Crystal  Case  Functional  Remark  E_ad (negative values indicate attraction to the surface) [eV]
N2O on the OH/H-terminated Si0.5Ge0.5(100) surface (OH on each dimer's Si, H on its Ge, on alternate sides of the row)  coverage 0.82 × 10¹⁴ cm⁻², molecular state  ωB97M-V//r2SCAN+rVV10  not checked against measurements; one random arrangement of the alloy; at best metastable, as a reacted form is lower in r2SCAN+rVV10  -0.32